r²SCAN-D4/SMD//B3LYP-D4 predicts that the aqueous cleavage of the Ge-O bond of Ge(OGeH3)2(OH)-OGeH3 (a cluster model of GeO2) by H3PO4 (3 further explicit waters, etchant at 1 mol/L, associative path) (remark: this method missed its lab check) has a G(product complex) − G(separated reactants) at 25 °C of 9.6 kJ/mol.
PBE0-D3(BJ)/SMD//B3LYP-D4 predicts that aqueous-phase Ga–O bond scission in the Ga₂O₃ cluster model Ga(OH)₂(H₂O)-OGa(OH)₂(H₂O) by CH3COOH (3 additional explicit water molecules, 1 M etchant, pathway in which the metal first binds the incoming group) (remark: this method missed its lab check; includes the metal's uptake of water; the metal may hold too few waters; forms with a further bridge, which can be much lower, were left out) has a G(product complex) − G(separated reactants) at 25 °C of -14.4 kJ/mol.
ωB97M-V/SMD//B3LYP-D4 gives Si–Si cleavage through NH₃-assisted water attack on SiH₂(OH)-SiH₃ (a molecular model of silicon) in aqueous solution (3 added explicit waters, c(etchant) = 1 mol/L, along the associative path) (remark: this method missed its lab check) a G(product complex) − G(separated reactants) at 25 °C of -85.7 kJ/mol.
r²SCAN-D4/SMD//B3LYP-D4 gives the aqueous cleavage of the Si-N bond of Si(OH)F2-NHSiH3 (a cluster model of silicon nitride) by HO2⁻ (keeping its O-O bond) (3 further explicit waters, etchant at 1 mol/L, associative path) (remark: this method missed its lab check) a G(product complex) − G(separated reactants) at 25 °C of -62.6 kJ/mol.
r²SCAN-D4/SMD//B3LYP-D4 predicts that the breaking of the Si–N bond by two molecules of aqueous HF in a Si(OH)₃-N(SiH₃)₂ cluster representing silicon nitride (with 3 extra water molecules treated explicitly, 1 mol L⁻¹ preassembled etchant, via an associative pathway) (remark: this method missed its lab check) has a G(product complex) − G(separated reactants) at 25 °C of -25.6 kJ/mol.
ωB97M-V/C-PCM//B3LYP-D4 predicts that the breaking of the silicon-silicon bond in SiH₂(OH)-SiH₃ (a molecular model of silicon) by the NH₂O⁻ ion in water (3 added explicit waters, c(etchant) = 1 mol/L, along the associative path) (remark: this method missed its lab check) has a G(product complex) − G(separated reactants) at 25 °C of -113.9 kJ/mol.
r²SCAN-D4/SMD//B3LYP-D4 gives Al–As bond oxidation in Al(OH)₂(H₂O)-AsH₂ (AlAs cluster model) by aqueous H₂O₂ (3 additional explicit water molecules, 1 M etchant, stepwise oxidation) (remark: this method missed its lab check; includes the metal's uptake of water; the metal may hold too few waters) a G(product complex) − G(separated reactants) at 25 °C of -396.7 kJ/mol.
ωB97M-V/C-PCM//B3LYP-D4 predicts that the H₃PO₄-aided B-O hydrolysis step in the aqueous etching of borosilicate glass (cluster model B(OH)₂-OSi(OH)₃) (3 added explicit waters, c(etchant) = 1 mol/L, along the associative path) (remark: this method missed its lab check) has a G(product complex) − G(separated reactants) at 25 °C of 23.9 kJ/mol.
ωB97M-V/C-PCM//B3LYP-D4 gives the aqueous cleavage of the Si-Si bond of Si(OH)3-SiF3 (a cluster model of silicon) by F⁻ (3 further explicit waters, etchant at 1 mol/L, associative path) (remark: this method missed its lab check) a G(product complex) − G(separated reactants) at 25 °C of -97.1 kJ/mol.
ωB97M-V/C-PCM//B3LYP-D4 gives the aqueous cleavage of the Si-N bond of Si(CH3)(NH2)2-NHSiH3 (a cluster model of SiCN) by HF2⁻ with NH4⁺ (3 further explicit waters, etchant at 1 mol/L, its parts already together, associative path) (remark: this method missed its lab check) a G(product complex) − G(separated reactants) at 25 °C of -39.8 kJ/mol.
PBE0-D3(BJ)/SMD//B3LYP-D4 gives In–O bond cleavage in In(OH)₂(H₂O)-OIn(OH)₂(H₂O) (In₂O₃ cluster model) by HF₂⁻ and NH₄⁺ in aqueous solution (explicit solvation by 3 extra waters, 1 molar etchant in preassociated form, bond from metal to entering group formed first) (remark: this method missed its lab check; includes the metal's uptake of water; the metal may hold too few waters; forms with a further bridge, which can be much lower, were left out) a G(product complex) − G(separated reactants) at 25 °C of -46.4 kJ/mol.
LC-ωPBE-D3(BJ)/SMD//B3LYP-D4 gives the aqueous cleavage of the Si-O bond of Si(CH3)F2-OSiH3 (a cluster model of a low-k organosilicate) by HF (3 further explicit waters, etchant at 1 mol/L, associative path) (remark: this method missed its lab check) a G(product complex) − G(separated reactants) at 25 °C of 37.9 kJ/mol.
r²SCAN-D4/SMD//B3LYP-D4 predicts that the Si-N bond-breaking reaction in wet etching of silicon nitride (modeled as a Si(OH)₃-NHSi(OH)₃ cluster) by aqueous HF₂⁻ with NH₄⁺ (with 3 extra water molecules treated explicitly, 1 mol L⁻¹ preassembled etchant, via an associative pathway) (remark: this method missed its lab check) has a G(product complex) − G(separated reactants) at 25 °C of -51.8 kJ/mol.
r²SCAN-D4/SMD//B3LYP-D4 gives the aqueous-phase Si-C oxidation of Si(OH)F₂-CH₂SiH₃ (cluster model of either SiC or SiCO) by H₂O₂ with F⁻ ion (3 additional explicit water molecules, 1 M preassociated etchant, stepwise oxidation) (remark: this method missed its lab check) a G(product complex) − G(separated reactants) at 25 °C of -321.2 kJ/mol.
LC-ωPBE-D3(BJ)/SMD//B3LYP-D4 gives the Si-N bond-breaking reaction in wet etching of silicon nitride (modeled as a SiH(OH)₂-NHSiH₃ cluster) by aqueous HF₂⁻ with NH₄⁺ (with 3 extra water molecules treated explicitly, 1 mol L⁻¹ preassembled etchant, via an associative pathway) (remark: this method missed its lab check) a G(product complex) − G(separated reactants) at 25 °C of -17.4 kJ/mol.
ωB97M-V/C-PCM//B3LYP-D4 gives HF attack on a Si(OH)₂F-OSi(OH)₃ cluster representing SiO₂ with Si–O bond rupture in aqueous medium (4 added explicit waters, c(etchant) = 1 mol/L, along the associative path) (remark: this method missed its lab check) a G(product complex) − G(separated reactants) at 25 °C of 11.2 kJ/mol.
ωB97M-V/SMD//B3LYP-D4 gives the cleavage of the Si–O bond by aqueous F⁻ in the SiF₃-OSi(OH)₃ cluster model of SiO₂ (2 added explicit waters, c(etchant) = 1 mol/L, along the associative path) (remark: this method missed its lab check) a G(product complex) − G(separated reactants) at 25 °C of -48.5 kJ/mol.
PBE0-D3(BJ)/SMD//B3LYP-D4 gives the aqueous cleavage of the Si-N bond of Si(NH2)2(OH)-NHSiH3 (a cluster model of silicon nitride) by HF2⁻ (6 further explicit waters, etchant at 1 mol/L, associative path) (remark: this method missed its lab check) a G(product complex) − G(separated reactants) at 25 °C of -55.4 kJ/mol.
LC-ωPBE-D3(BJ)/SMD//B3LYP-D4 gives HF attack on a SiF₃-N(CH₃)₂ cluster representing SiCN with Si–N bond rupture in aqueous medium (3 added explicit waters, c(etchant) = 1 mol/L, along the associative path) (remark: this method missed its lab check) a G(product complex) − G(separated reactants) at 25 °C of -116.8 kJ/mol.
PBE0-D3(BJ)/SMD//B3LYP-D4 gives H₃PO₄-mediated Si–O bond hydrolysis in SiF₃–OSi(OH)F₂ (SiO₂ cluster model) in water (3 added explicit waters, c(etchant) = 1 mol/L, along the associative path) (remark: this method missed its lab check) a G(product complex) − G(separated reactants) at 25 °C of 15.5 kJ/mol.
ωB97M-V/C-PCM//B3LYP-D4 predicts that the Ga–O bond-breaking reaction between the Ga silicate model cluster [Ga(OH)₃-OSi(OH)₃]⁻ and HF₂⁻ in aqueous medium (3 additional explicit water molecules, 1 M etchant, pathway in which the metal first binds the incoming group) (remark: this method missed its lab check; continuum solvation is poor at so high a charge; includes the metal's uptake of water; the metal may hold too few waters; forms with a further bridge, which can be much lower, were left out) has a G(product complex) − G(separated reactants) at 25 °C of -1.8 kJ/mol.
ωB97M-V/C-PCM//B3LYP-D4 predicts that the aqueous cleavage of the Si-O bond of Si(CH2NH2)(OH)2-OSiH3 (a cluster model of a low-k film or a silane's monolayer) by water (helped by H3PO4) (3 further explicit waters, etchant at 1 mol/L, associative path) (remark: this method missed its lab check) has a G(product complex) − G(separated reactants) at 25 °C of -1.4 kJ/mol.
ωB97M-V/SMD//B3LYP-D4 gives HF attack on a Sn(OH)₃-OSn(OH)₃ cluster representing SnO₂ with Sn–O bond rupture in aqueous medium (1 further explicit water, etchant at 1 M, pathway in which the metal is attacked first by the new group) (remark: this method missed its lab check; includes the metal's uptake of water; the metal may hold too few waters; forms with a further bridge, which can be much lower, were left out) a G(product complex) − G(separated reactants) at 25 °C of -33.7 kJ/mol.
LC-ωPBE-D3(BJ)/SMD//B3LYP-D4 predicts that the aqueous cleavage of the Si-Ge bond of SiH2(GeH3)-GeH3 (a cluster model of SiGe) by HF2⁻ (4 further explicit waters, etchant at 1 mol/L, associative path) (remark: this method missed its lab check) has a G(product complex) − G(separated reactants) at 25 °C of -39.9 kJ/mol.